First-principles data

unmodified copper (100), ordered monolayer of the phosphonic acid C10H6F17O3P (R-PO(OH)2 → RPO3* + H2, R = 1H,1H,2H,2H-perfluorodecyl) by r²SCAN+rVV10 on rev-vdW-DF2 geometries (remark: not checked against measurements; a small difference, which magnifies errors) → incremental reaction energy per added molecule (2.25 → 2.63 nm⁻², negative if exothermic) -3.2 eV, incremental reaction energy per added molecule (2.63 → 3.16 nm⁻², negative if exothermic) -2.6 eV